Computed values

Formula & Symmetry & System & Functional & Result \\
\hline
BaNiO2 & Cmcm & (010) surface, no spin & r²SCAN+rVV10 & E$_{vac}$ − E$_{VBM}$ 2.4 eV \\
LiCeZn7Co15S32 & R3m & - & r2SCAN & net magnetic moment μ 0.0 μB per atom \\